Calculated properties

PBE gives Al3PAs2 (Imm2) (+2% uniaxial strain along [100], other dimensions held) a lowest zone-center optical phonon frequency (negative if imaginary) of 98.65 cm^-1 and a mean high-frequency relative permittivity of 9.170.
r2SCAN gives cubic potassium bismuthide (#225) (-1% [110] uniaxial strain) a lowest zone-center optical phonon frequency (negative if imaginary) of 55.61 cm^-1.
PET-MAD-S 1.6 (machine-learned potential) predicts that SnC7 (#146) has a lowest zone-center optical phonon frequency (negative if imaginary) of -355.0 cm^-1.
MACE-MPA-0 (machine-learned potential) predicts that Cs2AgScF6 (#225) (in the Cs2AgGaF6 lattice) has a lowest zone-center optical phonon frequency (negative if imaginary) of 67.67 cm^-1.